Calculated properties

Within optB88-vdW//rev-vdW-DF2, I_ad on the Si-terminated (112) facet of tetragonal MoSi<sub>2</sub> (remark: the same calculation in rev-vdW-DF2 missed its lab check) is found to have a surface binding energy of the adsorbate, E<sub>b</sub> (negative if bound) of -2.73 eV and a formation energy with HI(g) and H<sub>2</sub>(g) as reference states of -1.65 eV.
F adatom on Ir(111) precovered with 13.6 F atoms per nm² (1.03 nm² surface supercell) was studied in RPBE//rev-vdW-DF2 (remark: the same calculation in rev-vdW-DF2 missed its lab check on clean surfaces), where its surface binding energy of the adsorbate, E<sub>b</sub> (negative if bound) equals -2.92 eV and its change in adsorption energy relative to the clean surface (positive = weaker binding) equals 0.27 eV.
Within r²SCAN with HSE06 band edges, As on In's site in InAl7N8 [Cm] (an ordered alloy, with chemical potentials relative to the elements of -0.78 eV for As and 0 eV for In) (remark: not checked against measurements) is found to have a formation energy at the VBM for charge state +2 of -2.86 eV, a formation energy at the VBM for charge state +1 of 0.56 eV, a formation energy at the VBM for charge state 0 of 3.65 eV and a formation energy (E<sub>F</sub> = E<sub>g</sub>/2) of 1.67 eV.
An unsupported (10-10) film with a thickness of 1.78 nm, made of tantalum(III) nitride [P-6m2] ([1-210] transport at 300 K, 14 atomic planes, top and bottom surfaces differ, upper one terminated by Ta) was studied in DFT-r2SCAN (remark: not checked against measurements), where its Sharvin conductance per width G<sub>Sh</sub>/W at a Fermi-level offset of -0.2 eV equals 9.69 G₀/nm, its Sharvin conductance per width G<sub>Sh</sub>/W at a Fermi-level offset of -0.1 eV equals 10.2 G₀/nm, its Sharvin conductance per width G<sub>Sh</sub>/W at a Fermi-level offset of +0.1 eV equals 8.65 G₀/nm and its Sharvin conductance per width G<sub>Sh</sub>/W at a Fermi-level offset of +0.2 eV equals 7.29 G₀/nm.
Within HSE06 on r²SCAN geometries, a Zn atom (bonded to 4 O at 1.87 to 2.05 Å) in indium zinc oxide (amorphous, 1 In per 1 Zn) (pristine, quenched model 1) (remark: such values missed their lab check; a learned potential made the glass) is found to have a ⁶⁷Zn quadrupole coupling constant (C_Q) of -21.9 MHz.
Within PBE0-D3(BJ), the gas-phase reaction LaCl3(OMe2) → LaCl3 + Me2O is found to have a d(La-O) to the leaving ligand in the reactant of 2.475 angstrom, a total bond order to the leaving ligand (Wiberg-Mayer analysis) of 0.35, a reciprocal of the compliance constant of the bond that breaks of 77 N/m, a q<sub>Bader</sub>(LG), reactant (LG = leaving group) of 0.06 e and a vertical electronic dissociation energy (unrelaxed fragments) of 120 kJ/mol.
Within DFT-PBEsol, F-doped anatase TiO<sub>2</sub> with 4 F substituting for O and 1 titanium vacancy per 16 formula units (minimum-energy configuration among those examined, at zero applied stress) (remark: the same calculation in r2SCAN+rVV10 missed its lab check; these methods wrongly put other TiO2 phases below rutile) is found to have a total energy referenced to the rutile polymorph of -41.5 meV per formula unit.
Within DFT-PBEsol, orthorhombic Pca2_1 HfO<sub>2</sub>:Si with Si on 6.25% of cation sites and the dopants put into adjacent cation planes in turn, the planes normal to the polar phase's c axis (Hf<sub>30</sub>Si<sub>2</sub>O<sub>64</sub> cell, zero applied stress, homogeneous P reversal with polar → spacer and spacer → polar layer transformation) (remark: not checked against measurements; another path to the same state is lower) is found to have a ferroelectric switching barrier of 59.5 meV per formula unit.
a free-standing (01-11) film of 6 cation layers cut from hexagonal (P-3m1) La2O3 (indexed on a 3.9 × 3.9 × 6.1 Å cell, 2×1 cell, with 3 × (O replaced by NH) on each face per 55 Å² cell) was studied in r²SCAN on r²SCAN+rVV10 geometries (remark: not checked against measurements), where its surface energy σ (mean of both faces, relative to the crystal and free NH3 and H2O at 0 K) equals 2.14 J m-2, its energy relative to the bulk hexagonal (P-3m1) phase and free NH3 and H2O at 0 K equals 610.2 meV per cation and its ΔE<sub>rxn</sub> of the bare slab with NH<sub>3</sub>, evolving H<sub>2</sub>O, per O exchanged for NH (negative if exothermic) equals 1.585 eV.
Within BEEF-vdW on rev-vdW-DF2 geometries, an ordered monolayer of the phosphonic acid C18H39O3P (R-PO(OH)2 → RPO3H* + H*, R = octadecyl, H* on a surface anion) on bare monoclinic HfO<sub>2</sub>(001) substrate (packing density 2.53 molecules/nm², 2 per supercell) (remark: not checked against measurements; protons moved, so the layer isn't quite the equation's product; includes a rearrangement of the surface) is found to have a monolayer formation energy per molecule from the uncoated substrate and the vapor (negative values favorable) of -3.89 eV.
a regular Si-O bond near the interface of SiO2 on the polar faces of GaN (1.3 Å into the amorphous SiO2 from interface 1, the Ga face, (0001), of GaN against SiO2, total charge 0, reaction: Si-O + H2O → Si-OH + H-O) was studied in DFT-HSE06 (remark: one path at one site in one model; an end point may not be fully relaxed; more than one step, with one saddle converged; not checked against measurements), where its forward reaction barrier equals 2.17 eV.
Within ωB97M-V/SMD//B3LYP-D4, the aqueous cleavage of the Si-O bond of Si(OH)3-OB(OH)3⁻ (a cluster model of borosilicate glass) by H3PO4 (3 further explicit waters, etchant at 1 mol/L, associative path) (remark: this method missed its lab check; the change with temperature is unreliable) is found to have a free energy of activation ΔG<sub>act</sub> (80 °C, max. rise from reactants or any prior minimum) of 61.4 kJ/mol, a log10 of the per-bond transition state theory rate in s⁻¹ at 80 °C in 1 M etchant of 3.8, a free energy of activation ΔG<sub>act</sub> (160 °C, max. rise from reactants or any prior minimum) of 81.2 kJ/mol and a log10 of the per-bond transition state theory rate in s⁻¹ at 160 °C in 1 M etchant of 3.2.